Calculated properties

formula	space group	case	functional	remark	result
SrB2SiS6	P1	-	r2SCAN+D4	-	directionally averaged hole effective mass (harmonic mean) 1.634 m0
orthorhombic As<sub>2</sub>Te<sub>5</sub>	Fdd2	-	r²SCAN	doubtful: it relaxed to a cell whose proportions differ from the given one's by over 8%	directionally averaged hole effective mass (harmonic mean) 1.377 m0
tetragonal Al<sub>3</sub>InP<sub>2</sub>Sb<sub>2</sub>	P-4m2	-	GGA-PBEsol	-	directionally averaged hole effective mass (harmonic mean) 0.201 m0; polycrystalline shear modulus in the Voigt-Reuss-Hill approximation 32.76 GPa; VRH Young's modulus 83.86 GPa; elastic stiffness constant C<sub>11</sub> 114.8 GPa; elastic stiffness constant C<sub>12</sub> 28.04 GPa
trigonal CaClNSr	P-3m1	-	GGA-PBEsol	doubtful	directionally averaged hole effective mass (harmonic mean) 4.012 m0
monoclinic AsCdHgI<sub>3</sub>Zn	Pm	-	r²SCAN	-	directionally averaged hole effective mass (harmonic mean) 0.399 m0; highest Γ-point phonon frequency of the simulation cell 250.5 cm⁻¹; mixing energy relative to Cd<sub>2</sub>HgAsI<sub>3</sub> and Zn<sub>2</sub>HgAsI<sub>3</sub> in the Pm structure -1.106 meV/atom
rhombohedral CdRhScZn<sub>3</sub>	R3m	-	r²SCAN	-	directionally averaged hole effective mass (harmonic mean) 0.148 m0
orthorhombic CaO<sub>6</sub>Pb<sub>2</sub>Sr	Pmc2<sub>1</sub>	-	HSE	doubtful	directionally averaged hole effective mass (harmonic mean) 0.830 m0
monoclinic AlAs<sub>3</sub>In<sub>3</sub>Sb	Cm	-	r²SCAN	doubtful: the gap is so narrow that the bands may be inverted	directionally averaged hole effective mass (harmonic mean) 0.067 m0
orthorhombic As<sub>2</sub>BaHgSr	Cmc2<sub>1</sub>	-	MS-B86bl	-	directionally averaged hole effective mass (harmonic mean) 0.197 m0
monoclinic LaO<sub>3</sub>Sc	P2<sub>1</sub>/m	-	r²SCAN	doubtful	directionally averaged hole effective mass (harmonic mean) 2.122 m0
triclinic Po<sub>3</sub>S<sub>4</sub>Se<sub>2</sub>	P1	-	r2SCAN+D3(BJ)	-	directionally averaged hole effective mass (harmonic mean) 0.277 m0; highest Γ-point phonon frequency of the simulation cell 435.4 cm⁻¹; mixing energy relative to PoSe<sub>2</sub> and PoS<sub>2</sub> in the C2/m structure 6.804 meV/atom
triclinic ordered Hf<sub>0.75</sub>Zr<sub>0.25</sub>O<sub>2</sub>	P1	-	GGA-PBEsol	doubtful	directionally averaged hole effective mass (harmonic mean) 2.790 m0
monoclinic Ag<sub>2</sub>Bi<sub>2</sub>KNa<sub>2</sub>Rb	Pm	-	r²SCAN	-	directionally averaged hole effective mass (harmonic mean) 0.652 m0; highest Γ-point phonon frequency of the simulation cell 169.8 cm⁻¹
trigonal BaBeHP	P3m1	-	GGA-PBEsol	doubtful: two programs disagree under PBEsol	directionally averaged hole effective mass (harmonic mean) 1.564 m0
triclinic In<sub>2</sub>MgSSe<sub>3</sub>	P1	-	r²SCAN	-	directionally averaged hole effective mass (harmonic mean) 0.469 m0; highest Γ-point phonon frequency of the simulation cell 328.1 cm⁻¹; mixing energy relative to MgIn<sub>2</sub>Se<sub>4</sub> and MgIn<sub>2</sub>S<sub>4</sub> in the I-4 structure 1.936 meV/atom
NaLuPoTe	P3m1	3 + 3 superlattice	GGA-PBEsol	-	directionally averaged hole effective mass (harmonic mean) 0.213 m0; polycrystalline shear modulus in the Voigt-Reuss-Hill approximation 19.28 GPa; VRH Young's modulus 47.99 GPa; ν<sub>VRH</sub> 0.245; polycrystalline longitudinal elastic wave velocity v<sub>l</sub> 2.817 km s⁻¹; S-wave velocity of the polycrystalline material 1.637 km s⁻¹
orthorhombic Br<sub>3</sub>ClGeNa<sub>2</sub>	Amm2	-	HISS	-	directionally averaged hole effective mass (harmonic mean) 1.534 m0; highest Γ-point phonon frequency of the simulation cell 203.0 cm⁻¹
monoclinic Au<sub>2</sub>Cs<sub>3</sub>KP<sub>2</sub>	Pm	-	optB88-vdW	-	directionally averaged hole effective mass (harmonic mean) 1.369 m0
tetragonal C<sub>5</sub>Si<sub>4</sub>Ti	I-4	-	MS0	doubtful	directionally averaged hole effective mass (harmonic mean) 1.244 m0
Si2GeSSe5	P3m1	-	r²SCAN	-	directionally averaged hole effective mass (harmonic mean) 0.394 m0
tetragonal AlCsTe<sub>2</sub>	I4/mcm	-	DFT-LDA	-	directionally averaged hole effective mass (harmonic mean) 0.473 m0
Na5CuO4	C2/m	-	r²SCAN	doubtful	directionally averaged hole effective mass (harmonic mean) 7.888 m0
orthorhombic Al<sub>2</sub>InNP<sub>2</sub>	Imm2	-	MN15-L	doubtful	directionally averaged hole effective mass (harmonic mean) 0.359 m0
orthorhombic Ba<sub>4</sub>H<sub>4</sub>SSe	Cmmm	-	optB88-vdW	doubtful	directionally averaged hole effective mass (harmonic mean) 2.325 m0
orthorhombic BGa<sub>2</sub>In<sub>2</sub>N<sub>5</sub>	Imm2	-	r²SCAN	-	directionally averaged hole effective mass (harmonic mean) 0.314 m0
Sn3Mg3Se5Te	P3m1	-	r²SCAN	doubtful	directionally averaged hole effective mass (harmonic mean) 1.368 m0
trigonal S<sub>3</sub>Se<sub>3</sub>TiZr<sub>2</sub>	P3m1	-	r2SCAN+D3(BJ)	-	directionally averaged hole effective mass (harmonic mean) 0.227 m0
cubic AuBC<sub>4</sub>N<sub>4</sub>	P-43m	-	MS2	doubtful	directionally averaged hole effective mass (harmonic mean) 3.326 m0
rhombohedral Cd<sub>2</sub>Pb<sub>3</sub>SeTe<sub>4</sub>	R-3m	-	TM	doubtful: the gap is so narrow that the bands may be inverted	directionally averaged hole effective mass (harmonic mean) 0.514 m0
Hg2SiSe4	I-4	-	LMBJ	-	directionally averaged hole effective mass (harmonic mean) 0.880 m0
orthorhombic O<sub>4</sub>SiZn<sub>2</sub>	Pbam	-	r2SCAN+rVV10	-	directionally averaged hole effective mass (harmonic mean) 1.176 m0
LiIrSe2	P-3m1	-	GGA-PBEsol	-	directionally averaged hole effective mass (harmonic mean) 0.575 m0; polycrystalline shear modulus in the Voigt-Reuss-Hill approximation 40.85 GPa; VRH Young's modulus 102.0 GPa; elastic stiffness constant C<sub>11</sub> 174.2 GPa; elastic stiffness constant C<sub>12</sub> 58.63 GPa